Relaxed structures from a DFT study of Cd on Ga's site next to a vacancy of N in GaN (P63mc)

They can include metastable forms and reference structures, such as a clean host or a free molecule. Learned potentials proposed many of the starting structures, and made any amorphous part.

A periodic cell (CdGa77N77), relaxed in r2SCAN:
155
Lattice="11.1433 -2.7573 5.1844 -1.5919 -8.2718 10.3687 6.3676 -5.5145 -10.3687" pbc="T T T"
N 7.963 -6.431 -8.412
Ga 6.372 -7.348 -7.774
N 6.38 -7.351 -5.821
N 9.555 -7.358 -5.819
N 12.735 -7.35 -5.825
N 4.776 -4.595 -5.822
Ga 6.363 -9.194 -5.193
Ga 4.79 -6.434 -5.18
Ga 7.964 -6.434 -5.195
Ga 11.146 -6.432 -5.197
N 6.354 -9.189 -3.249
N 9.551 -9.209 -3.23
N 12.748 -9.188 -3.248
N 15.924 -9.191 -3.23
N 4.781 -6.433 -3.226
N 7.964 -6.441 -3.219
N 11.141 -6.441 -3.221
N 3.183 -3.677 -3.228
N 6.37 -3.681 -3.227
Ga 9.553 -7.37 -2.657
Ga 4.768 -10.11 -2.594
Ga 7.932 -10.13 -2.595
Ga 11.17 -10.131 -2.593
Ga 14.332 -10.109 -2.587
Ga 6.361 -7.365 -2.594
Ga 12.744 -7.364 -2.594
Ga 15.922 -7.353 -2.593
Ga 4.776 -4.597 -2.59
Ga 7.961 -4.594 -2.592
N 7.86 -10.135 -0.689
N 11.245 -10.137 -0.688
N 6.367 -12.872 -0.636
N 4.741 -10.111 -0.643
N 14.362 -10.11 -0.638
N 3.185 -7.352 -0.638
N 6.37 -7.356 -0.64
N 12.734 -7.356 -0.639
N 4.776 -4.596 -0.637
N 7.967 -4.614 -0.636
N 11.134 -4.617 -0.637
N 3.187 -1.837 -0.636
Cd 9.552 -8.781 -0.141
Ga 14.325 -11.951 -0.005
Ga 4.777 -11.948 -0.004
Ga 7.966 -11.914 -0.007
Ga 11.137 -11.916 -0.006
Ga 6.346 -9.214 -0.006
Ga 12.756 -9.214 -0.003
Ga 4.769 -6.433 0.002
Ga 7.934 -6.431 0.02
Ga 11.169 -6.432 0.022
Ga 14.334 -6.433 0.005
Ga 3.183 -3.673 0.001
Ga 6.362 -3.676 0.004
Ga 9.551 -3.677 0.008
Ga 1.596 -0.913 0.002
N 14.322 -11.947 1.95
N 9.551 -14.701 1.954
N 4.775 -11.948 1.953
N 7.959 -11.939 1.953
N 11.139 -11.939 1.953
N 3.177 -9.193 1.954
N 6.359 -9.192 1.95
N 12.741 -9.19 1.953
N 1.591 -6.435 1.956
N 4.777 -6.435 1.953
N 7.965 -6.43 1.958
N 11.137 -6.43 1.961
N 3.185 -3.677 1.955
N 6.369 -3.675 1.954
N 9.552 -3.674 1.956
N 9.55 -9.156 2.066
Ga 6.373 -12.859 2.587
Ga 9.549 -12.855 2.586
Ga 12.726 -12.859 2.587
Ga 4.774 -10.11 2.592
Ga 7.971 -10.094 2.585
Ga 11.128 -10.095 2.586
Ga 14.325 -10.112 2.591
Ga 3.182 -7.356 2.589
Ga 6.365 -7.363 2.592
Ga 12.738 -7.361 2.596
Ga 9.551 -7.35 2.649
Ga 1.593 -4.598 2.594
Ga 4.776 -4.597 2.591
Ga 7.961 -4.587 2.597
Ga 11.144 -4.587 2.602
Ga 3.186 -1.836 2.589
Ga 6.367 -1.832 2.589
N 14.325 -15.626 4.547
N 6.367 -12.87 4.549
N 9.546 -12.868 4.548
N 12.723 -12.868 4.544
N 1.59 -10.113 4.548
N 4.774 -10.111 4.547
N 3.183 -7.358 4.538
N 6.372 -7.354 4.542
N 12.734 -7.35 4.549
N 1.591 -4.602 4.546
N 4.778 -4.599 4.543
N 7.961 -4.595 4.544
N 7.951 -10.113 4.556
N 11.149 -10.112 4.556
N 9.552 -7.332 4.59
N 11.146 -4.595 4.55
Ga 12.736 -14.704 5.183
Ga 4.777 -11.947 5.185
Ga 7.957 -11.944 5.184
Ga 11.139 -11.946 5.184
Ga 14.31 -11.95 5.184
Ga 3.184 -9.192 5.186
Ga 6.368 -9.193 5.187
Ga 9.55 -9.192 5.176
Ga 12.732 -9.192 5.186
Ga 1.59 -6.445 5.177
Ga 4.776 -6.442 5.178
Ga 7.952 -6.428 5.201
Ga 11.148 -6.427 5.202
Ga 3.184 -3.688 5.175
Ga 6.371 -3.675 5.178
Ga 9.553 -3.676 5.187
N 12.734 -14.706 7.139
N 7.958 -11.954 7.143
N 11.138 -11.956 7.142
N 3.183 -9.195 7.139
N 6.366 -9.194 7.141
N 9.549 -9.194 7.137
N 1.59 -6.449 7.121
N 4.775 -6.448 7.121
N 7.953 -6.433 7.148
N 11.146 -6.431 7.151
Ga 9.548 -12.867 7.776
Ga 12.733 -12.869 7.778
Ga 1.592 -10.109 7.781
Ga 4.775 -10.11 7.778
Ga 7.959 -10.109 7.776
Ga 11.139 -10.112 7.771
Ga 0.001 -7.352 7.783
Ga 3.183 -7.351 7.777
Ga 6.362 -7.355 7.786
Ga 9.548 -7.355 7.774
N 4.777 -10.116 9.732
N 7.96 -10.121 9.731
N 11.137 -10.122 9.725
N 6.368 -7.362 9.735
N 9.55 -7.36 9.726
N 3.184 -7.346 9.727
Ga 11.146 -11.952 10.373
Ga 3.185 -9.179 10.368
Ga 6.368 -9.19 10.37
Ga 9.55 -9.194 10.369
N 11.141 -11.951 12.322
N 6.367 -9.19 12.324
N 9.551 -9.193 12.321
Ga 7.959 -10.104 12.964

A periodic cell (CdGa155N155, charge +2), relaxed in r2SCAN:
311
Lattice="-12.7352 0 10.3687 0 16.5436 0 -14.3271 8.2718 -5.1844" pbc="T T T"
Ga -14.322 10.105 -5.181
N -9.568 7.367 -3.255
N -9.56 18.36 -3.259
N -11.165 21.146 -3.258
N -12.738 7.353 -3.234
N -14.329 10.11 -3.232
N -11.149 10.114 -3.236
N -15.92 12.867 -3.233
N -12.74 12.865 -3.235
N -9.554 12.864 -3.233
N -14.332 15.624 -3.233
N -11.151 15.616 -3.238
N -15.921 18.384 -3.231
N -12.739 18.381 -3.236
N -14.335 21.14 -3.235
N -15.92 23.897 -3.23
Ga -11.146 6.434 -2.6
Ga -7.962 6.499 -2.624
Ga -15.904 9.183 -2.582
Ga -12.733 9.189 -2.592
Ga -9.558 9.201 -2.596
Ga -17.477 11.93 -2.551
Ga -14.318 11.943 -2.586
Ga -11.147 11.947 -2.594
Ga -7.962 11.949 -2.594
Ga -15.916 14.709 -2.583
Ga -12.742 14.7 -2.593
Ga -9.564 14.697 -2.602
Ga -11.16 17.449 -2.597
Ga -7.989 17.45 -2.615
Ga -17.51 17.475 -2.583
Ga -14.33 17.463 -2.592
Ga -15.921 20.222 -2.589
Ga -12.748 20.219 -2.597
Ga -9.611 20.19 -2.626
Ga -17.502 22.971 -2.583
Ga -14.324 22.975 -2.592
N -7.924 6.62 -0.724
N -9.697 20.096 -0.725
N -3.187 3.671 -0.645
N -14.325 6.432 -0.64
N -11.131 6.425 -0.645
N -4.776 6.462 -0.649
N -19.099 9.187 -0.623
N -15.92 9.189 -0.636
N -12.736 9.186 -0.641
N -9.56 9.218 -0.644
N -6.343 9.238 -0.642
N -3.18 9.214 -0.645
N -17.506 11.945 -0.622
N -14.332 11.941 -0.639
N -11.153 11.95 -0.642
N -7.96 11.957 -0.64
N -4.769 11.97 -0.64
N -19.103 14.702 -0.623
N -15.925 14.701 -0.637
N -12.753 14.69 -0.642
N -9.571 14.692 -0.646
N -6.37 14.711 -0.636
N -3.172 14.709 -0.644
N -11.174 17.419 -0.645
N -17.516 17.461 -0.632
N -14.338 17.456 -0.641
N -7.985 17.451 -0.65
N -4.772 17.471 -0.643
N -19.106 20.222 -0.631
N -15.93 20.219 -0.635
N -12.765 20.212 -0.645
N -17.51 22.975 -0.632
Ga -3.17 1.832 0.027
Ga -11.171 4.58 -0.011
Cd -7.999 4.617 0
Ga -1.531 4.607 0.007
Ga -12.729 7.347 -0.004
Ga -15.913 7.351 0.001
Ga -9.552 7.382 -0.01
Ga -6.368 7.42 0.011
Ga -3.143 7.413 0.007
Ga -20.691 10.101 0.026
Ga -17.502 10.105 0.018
Ga -14.325 10.104 0.004
Ga -11.152 10.115 0
Ga -7.961 10.12 -0.004
Ga -4.766 10.141 0.006
Ga -1.58 10.125 0.001
Ga -19.093 12.867 0.029
Ga -15.911 12.867 0.013
Ga -12.743 12.86 0.002
Ga -9.562 12.852 0
Ga -6.369 12.86 0.003
Ga -3.175 12.867 0.003
Ga -20.697 15.63 0.017
Ga -17.508 15.625 0.01
Ga -14.332 15.621 0.001
Ga -11.169 15.6 0.003
Ga -7.993 15.561 0.007
Ga -4.754 15.569 0.009
Ga -1.582 15.626 0.004
Ga -9.612 18.349 0.008
Ga -19.104 18.385 0.007
Ga -15.921 18.381 -0.001
Ga -12.748 18.375 -0.006
Ga -17.515 21.137 0.006
Ga -14.339 21.139 -0.001
Ga -19.101 23.888 0.008
Ga -4.461 4.798 0.136
Ga -6.386 18.01 0.136
N -11.132 4.587 1.946
N -12.727 7.348 1.95
N -9.539 7.347 1.946
N -12.736 18.38 1.95
N -6.363 1.826 1.975
N -3.182 1.838 1.965
N -4.762 4.598 1.975
N -19.101 7.356 1.957
N -15.912 7.354 1.953
N -6.363 7.362 1.958
N -3.186 7.354 1.953
N -20.695 10.108 1.966
N -17.507 10.111 1.961
N -14.324 10.107 1.954
N -11.142 10.108 1.952
N -7.958 10.112 1.951
N -4.772 10.118 1.958
N -22.284 12.865 1.953
N -19.098 12.868 1.97
N -15.916 12.866 1.959
N -12.736 12.864 1.953
N -9.552 12.865 1.952
N -6.368 12.87 1.955
N -3.185 12.87 1.955
N -20.692 15.622 1.963
N -17.51 15.622 1.959
N -14.328 15.623 1.954
N -11.147 15.618 1.954
N -7.961 15.625 1.953
N -4.775 15.625 1.955
N -22.291 18.379 1.95
N -19.103 18.385 1.969
N -15.917 18.381 1.954
N -9.558 18.374 1.956
N -20.696 21.14 1.965
N -17.512 21.138 1.969
N -14.323 21.139 1.953
N -22.29 23.899 1.952
N -7.929 4.578 2.137
Ga -4.743 0.9 2.633
Ga -9.557 3.665 2.625
Ga -6.355 3.67 2.648
Ga -17.504 6.443 2.579
Ga -14.319 6.434 2.589
Ga -11.134 6.429 2.585
Ga -7.953 6.445 2.625
Ga -4.783 6.474 2.63
Ga -22.29 9.193 2.596
Ga -19.1 9.196 2.596
Ga -15.913 9.192 2.594
Ga -12.731 9.187 2.589
Ga -9.551 9.188 2.588
Ga -6.368 9.206 2.6
Ga -20.695 11.949 2.598
Ga -17.506 11.949 2.602
Ga -14.324 11.944 2.594
Ga -11.146 11.944 2.592
Ga -7.962 11.948 2.594
Ga -4.776 11.954 2.6
Ga -22.29 14.701 2.59
Ga -19.101 14.705 2.601
Ga -15.916 14.703 2.596
Ga -12.74 14.699 2.593
Ga -9.562 14.697 2.596
Ga -6.37 14.699 2.602
Ga -7.999 17.449 2.628
Ga -20.703 17.458 2.58
Ga -17.504 17.458 2.584
Ga -14.325 17.46 2.59
Ga -11.156 17.454 2.596
Ga -22.3 20.217 2.575
Ga -19.105 20.222 2.593
Ga -15.908 20.217 2.581
Ga -12.73 20.218 2.588
Ga -20.698 22.987 2.58
N -12.732 3.675 4.544
N -17.503 6.448 4.536
N -14.323 6.434 4.545
N -11.139 6.431 4.541
N -20.699 6.453 4.537
N -25.475 9.191 4.544
N -22.29 9.2 4.543
N -19.101 9.2 4.544
N -15.916 9.195 4.546
N -12.734 9.189 4.542
N -9.552 9.189 4.542
N -23.879 11.948 4.542
N -20.694 11.95 4.549
N -14.326 11.948 4.545
N -11.145 11.948 4.542
N -7.96 11.949 4.547
N -25.476 14.703 4.544
N -22.292 14.701 4.544
N -15.917 14.705 4.549
N -12.737 14.704 4.545
N -9.552 14.706 4.545
N -23.888 17.458 4.537
N -20.705 17.451 4.537
N -17.502 17.455 4.545
N -14.327 17.463 4.546
N -11.145 17.459 4.546
N -25.482 20.218 4.535
N -22.306 20.214 4.533
N -15.907 20.216 4.543
N -23.884 22.98 4.533
N -9.557 3.667 4.572
N -6.342 3.661 4.579
N -7.956 6.443 4.572
N -6.365 9.193 4.553
N -17.509 11.951 4.551
N -19.102 14.705 4.554
N -6.368 14.705 4.55
N -7.959 17.463 4.559
N -19.108 20.223 4.595
Ga -17.472 4.622 5.121
Ga -19.107 18.336 5.122
Ga -20.748 21.169 5.122
Ga -9.561 1.835 5.201
Ga -14.312 4.6 5.178
Ga -11.143 4.598 5.189
Ga -7.956 4.593 5.183
Ga -22.304 7.368 5.17
Ga -19.098 7.369 5.166
Ga -15.905 7.365 5.178
Ga -12.728 7.354 5.179
Ga -9.554 7.355 5.19
Ga -23.883 10.113 5.182
Ga -20.697 10.114 5.184
Ga -17.507 10.116 5.183
Ga -14.321 10.112 5.181
Ga -11.144 10.11 5.178
Ga -7.965 10.109 5.18
Ga -25.46 12.868 5.183
Ga -22.288 12.863 5.182
Ga -19.102 12.864 5.186
Ga -15.915 12.865 5.184
Ga -12.735 12.867 5.181
Ga -9.556 12.865 5.179
Ga -6.371 12.864 5.188
Ga -27.053 15.632 5.185
Ga -23.883 15.621 5.179
Ga -20.702 15.609 5.18
Ga -17.507 15.612 5.184
Ga -14.324 15.623 5.183
Ga -11.147 15.622 5.183
Ga -7.964 15.619 5.189
Ga -25.474 18.383 5.179
Ga -22.301 18.37 5.163
Ga -15.911 18.378 5.178
Ga -12.733 18.381 5.182
Ga -23.902 21.145 5.166
Ga -25.472 23.897 5.183
N -12.739 1.839 7.137
N -9.555 1.836 7.146
N -17.5 4.611 7.136
N -14.33 4.598 7.139
N -11.146 4.597 7.141
N -19.086 7.37 7.112
N -15.915 7.358 7.138
N -12.735 7.354 7.135
N -9.554 7.351 7.141
N -20.695 10.112 7.137
N -17.506 10.12 7.135
N -14.324 10.114 7.135
N -11.146 10.11 7.131
N -19.103 12.869 7.14
N -15.917 12.872 7.137
N -12.738 12.871 7.134
N -9.557 12.869 7.131
N -20.698 15.621 7.139
N -17.514 15.629 7.143
N -14.328 15.63 7.138
N -11.147 15.627 7.134
N -19.111 18.366 7.136
N -15.924 18.386 7.142
N -20.738 21.164 7.134
Ga -19.124 20.233 7.301
Ga -11.145 0.917 7.777
Ga -15.906 3.673 7.759
Ga -12.729 3.675 7.769
Ga -9.55 3.677 7.774
Ga -14.321 6.44 7.77
Ga -11.144 6.434 7.776
Ga -17.512 6.466 7.755
Ga -19.098 9.211 7.774
Ga -15.915 9.206 7.767
Ga -12.734 9.193 7.771
Ga -9.56 9.189 7.769
Ga -11.15 11.947 7.767
Ga -17.508 11.956 7.775
Ga -14.325 11.952 7.772
Ga -19.106 14.7 7.773
Ga -15.912 14.704 7.769
Ga -12.734 14.706 7.773
Ga -9.558 14.707 7.767
Ga -17.5 17.456 7.76
Ga -14.321 17.461 7.775
N -12.728 3.669 9.724
N -14.33 6.435 9.73
N -12.738 9.191 9.726
N -14.326 11.954 9.726
N -12.737 14.71 9.727
N -14.337 17.47 9.731
Ga -12.737 12.872 10.366

A periodic cell (CdGa155N155), relaxed in r2SCAN:
311
Lattice="-12.7352 0 10.3687 0 16.5436 0 -14.3271 8.2718 -5.1844" pbc="T T T"
N -12.735 7.352 -3.23
N -9.551 7.353 -3.231
N -14.326 10.109 -3.231
N -11.143 10.11 -3.231
N -15.918 12.868 -3.233
N -12.735 12.867 -3.233
N -9.553 12.869 -3.233
N -14.329 15.626 -3.232
N -11.148 15.626 -3.231
N -15.92 18.382 -3.23
N -12.735 18.383 -3.232
N -9.551 18.383 -3.23
N -14.328 21.139 -3.23
N -11.143 21.139 -3.23
N -15.917 23.898 -3.226
Ga -11.143 6.435 -2.592
Ga -7.96 6.438 -2.592
Ga -15.916 9.191 -2.587
Ga -12.734 9.191 -2.592
Ga -9.55 9.194 -2.593
Ga -14.325 11.947 -2.595
Ga -11.142 11.949 -2.594
Ga -7.954 11.957 -2.598
Ga -15.919 14.705 -2.596
Ga -12.736 14.704 -2.595
Ga -9.552 14.705 -2.593
Ga -14.327 17.463 -2.596
Ga -11.145 17.461 -2.592
Ga -7.964 17.454 -2.59
Ga -15.92 20.221 -2.593
Ga -12.736 20.221 -2.592
Ga -9.553 20.22 -2.59
Ga -14.327 22.978 -2.591
N -6.37 3.679 -0.636
N -3.184 3.679 -0.636
N -14.327 6.431 -0.636
N -11.144 6.433 -0.639
N -7.961 6.435 -0.639
N -4.778 6.435 -0.638
N -19.103 9.19 -0.637
N -15.918 9.19 -0.635
N -12.735 9.189 -0.639
N -9.552 9.191 -0.639
N -6.368 9.192 -0.639
N -3.186 9.192 -0.639
N -17.511 11.946 -0.644
N -14.324 11.945 -0.644
N -11.143 11.948 -0.64
N -7.96 11.949 -0.641
N -4.776 11.951 -0.639
N -19.107 14.703 -0.643
N -15.917 14.702 -0.643
N -12.733 14.703 -0.643
N -9.553 14.706 -0.639
N -6.375 14.704 -0.629
N -3.176 14.705 -0.628
N -17.511 17.458 -0.636
N -14.327 17.464 -0.641
N -11.144 17.463 -0.639
N -7.958 17.465 -0.638
N -4.776 17.484 -0.595
N -19.102 20.217 -0.634
N -15.919 20.217 -0.634
N -12.736 20.219 -0.638
N -9.552 20.22 -0.638
N -17.509 22.975 -0.637
Ga -3.178 1.844 0.016
Ga 0 1.837 0
Ga -11.144 4.596 0
Ga -7.963 4.598 0.001
Ga -4.777 4.597 0.002
Ga -1.591 4.598 0
Ga -15.919 7.353 0.001
Ga -12.735 7.353 0
Ga -9.553 7.355 -0.001
Ga -6.37 7.356 -0.001
Ga -3.187 7.355 -0.001
Ga -0.006 7.354 -0.001
Ga -17.511 10.11 0.001
Ga -14.326 10.11 0.002
Ga -11.144 10.11 -0.001
Ga -7.961 10.113 -0.003
Ga -4.777 10.115 -0.003
Ga -1.594 10.113 -0.003
Ga -19.104 12.861 -0.006
Ga -15.918 12.86 -0.007
Ga -12.735 12.865 0
Ga -9.551 12.867 -0.002
Ga -6.369 12.87 -0.001
Ga -3.184 12.871 0
Ga -0.002 12.868 -0.001
Ga -17.512 15.612 -0.012
Ga -14.322 15.622 -0.009
Ga -11.143 15.623 -0.001
Ga -7.959 15.622 0.002
Ga -4.776 15.623 -0.007
Ga -1.592 15.623 0.003
Ga -19.106 18.379 -0.012
Ga -15.917 18.379 -0.012
Ga -12.733 18.381 -0.001
Ga -9.552 18.381 0
Ga -6.374 18.388 0.017
Ga -17.511 21.14 -0.001
Ga -14.326 21.139 0
Ga -19.101 23.897 0
N -19.105 12.854 1.937
N -15.918 12.854 1.936
N -20.709 15.627 1.935
N -14.314 15.628 1.935
N -6.372 1.841 1.965
N -3.18 1.84 1.964
N -11.145 4.595 1.954
N -7.962 4.596 1.952
N -4.777 4.595 1.953
N -19.102 7.351 1.955
N -15.92 7.35 1.955
N -12.737 7.35 1.954
N -9.554 7.353 1.952
N -6.37 7.353 1.953
N -3.185 7.353 1.953
N -20.696 10.107 1.954
N -17.511 10.108 1.953
N -14.327 10.107 1.954
N -11.145 10.109 1.953
N -7.961 10.11 1.952
N -4.776 10.11 1.954
N -22.288 12.866 1.953
N -12.736 12.866 1.952
N -9.552 12.867 1.953
N -6.368 12.866 1.957
N -3.184 12.866 1.958
N -17.512 15.606 1.952
N -11.139 15.625 1.951
N -7.959 15.626 1.957
N -4.775 15.625 1.955
N -22.287 18.381 1.954
N -19.101 18.375 1.963
N -15.922 18.375 1.963
N -12.736 18.382 1.954
N -9.552 18.382 1.954
N -20.692 21.134 1.957
N -17.511 21.135 1.956
N -14.33 21.134 1.957
N -22.284 23.893 1.956
Ga -17.511 17.445 2.525
Ga -4.776 0.918 2.592
Ga -9.552 3.676 2.593
Ga -6.371 3.678 2.595
Ga -3.183 3.677 2.593
Ga -17.511 6.435 2.592
Ga -14.329 6.433 2.592
Ga -11.145 6.433 2.592
Ga -7.963 6.434 2.589
Ga -4.778 6.433 2.588
Ga -22.285 9.19 2.594
Ga -19.103 9.192 2.593
Ga -15.92 9.192 2.593
Ga -12.737 9.19 2.593
Ga -9.553 9.191 2.59
Ga -6.37 9.193 2.588
Ga -3.185 9.191 2.588
Ga -20.694 11.946 2.597
Ga -14.329 11.946 2.597
Ga -11.144 11.948 2.592
Ga -7.96 11.948 2.592
Ga -4.776 11.949 2.591
Ga -17.511 11.95 2.592
Ga -22.294 14.704 2.592
Ga -19.131 14.685 2.59
Ga -15.892 14.685 2.59
Ga -12.729 14.704 2.592
Ga -9.549 14.705 2.593
Ga -6.366 14.706 2.591
Ga -3.184 14.707 2.59
Ga -20.705 17.451 2.589
Ga -14.318 17.45 2.589
Ga -11.142 17.46 2.591
Ga -7.962 17.461 2.597
Ga -22.289 20.219 2.592
Ga -19.102 20.221 2.59
Ga -15.921 20.221 2.591
Ga -12.734 20.218 2.593
Ga -23.877 22.976 2.594
Ga -20.693 22.976 2.592
N -12.737 3.674 4.547
N -9.553 3.675 4.546
N -6.372 3.675 4.544
N -20.69 6.426 4.547
N -17.512 6.426 4.547
N -14.334 6.426 4.546
N -11.147 6.431 4.545
N -7.965 6.431 4.54
N -25.471 9.19 4.547
N -22.286 9.186 4.547
N -19.101 9.19 4.547
N -15.922 9.19 4.546
N -12.737 9.186 4.546
N -9.552 9.189 4.544
N -6.369 9.192 4.543
N -23.882 11.945 4.545
N -20.697 11.942 4.547
N -14.326 11.942 4.548
N -11.141 11.944 4.545
N -7.959 11.946 4.547
N -17.511 11.957 4.542
N -25.484 14.705 4.544
N -22.323 14.705 4.542
N -19.204 14.682 4.495
N -15.819 14.681 4.495
N -12.7 14.704 4.542
N -9.54 14.703 4.546
N -6.363 14.703 4.547
N -23.881 17.463 4.544
N -20.695 17.46 4.544
N -14.328 17.46 4.544
N -11.143 17.463 4.546
N -7.96 17.461 4.55
N -25.471 20.221 4.545
N -22.286 20.219 4.546
N -19.094 20.201 4.547
N -15.93 20.201 4.547
N -23.877 22.976 4.547
Cd -17.511 16.033 5.043
Ga -9.55 1.838 5.187
Ga -6.368 1.838 5.186
Ga -17.512 4.596 5.193
Ga -14.324 4.593 5.188
Ga -11.143 4.595 5.186
Ga -7.96 4.595 5.186
Ga -22.285 7.351 5.185
Ga -19.101 7.356 5.186
Ga -15.922 7.355 5.185
Ga -12.738 7.351 5.184
Ga -9.555 7.352 5.183
Ga -6.375 7.351 5.175
Ga -23.878 10.108 5.184
Ga -20.694 10.113 5.185
Ga -17.512 10.123 5.183
Ga -14.33 10.113 5.184
Ga -11.146 10.108 5.183
Ga -7.963 10.109 5.183
Ga -25.471 12.866 5.183
Ga -22.286 12.866 5.18
Ga -19.098 12.9 5.177
Ga -15.925 12.9 5.177
Ga -12.737 12.866 5.18
Ga -9.552 12.866 5.184
Ga -6.369 12.867 5.184
Ga -23.895 15.623 5.185
Ga -20.717 15.602 5.179
Ga -14.306 15.601 5.179
Ga -11.128 15.622 5.187
Ga -7.954 15.623 5.186
Ga -25.474 18.384 5.183
Ga -22.295 18.383 5.188
Ga -19.13 18.384 5.205
Ga -15.893 18.384 5.205
Ga -12.728 18.382 5.189
Ga -23.881 21.14 5.185
Ga -20.7 21.137 5.188
Ga -25.47 23.896 5.185
N -12.736 1.839 7.139
N -9.551 1.837 7.139
N -17.512 4.599 7.141
N -14.329 4.596 7.138
N -11.145 4.595 7.138
N -19.103 7.356 7.138
N -15.921 7.356 7.138
N -12.739 7.353 7.137
N -9.558 7.353 7.135
N -20.695 10.113 7.139
N -17.512 10.116 7.138
N -14.329 10.113 7.139
N -11.145 10.11 7.137
N -19.103 12.878 7.135
N -15.92 12.877 7.136
N -12.735 12.869 7.136
N -9.551 12.866 7.139
N -20.702 15.626 7.135
N -14.32 15.626 7.136
N -11.138 15.625 7.141
N -19.098 18.387 7.144
N -15.924 18.387 7.144
N -20.694 21.14 7.138
N -17.511 15.66 7.25
Ga -11.142 0.918 7.779
Ga -15.92 3.685 7.784
Ga -12.735 3.676 7.779
Ga -9.551 3.676 7.778
Ga -17.512 6.441 7.779
Ga -14.33 6.438 7.777
Ga -11.148 6.434 7.776
Ga -19.102 9.198 7.775
Ga -15.922 9.198 7.775
Ga -12.739 9.194 7.775
Ga -9.556 9.19 7.774
Ga -11.146 11.949 7.775
Ga -17.512 11.961 7.771
Ga -14.334 11.956 7.771
Ga -19.09 14.721 7.77
Ga -15.932 14.721 7.77
Ga -12.735 14.705 7.777
Ga -17.511 17.466 7.833
Ga -14.324 17.454 7.779
Ga -19.104 20.229 7.784
N -12.737 3.676 9.73
N -14.332 6.435 9.729
N -12.737 9.192 9.73
N -14.328 11.949 9.729
N -12.733 14.706 9.732
N -14.329 17.464 9.731
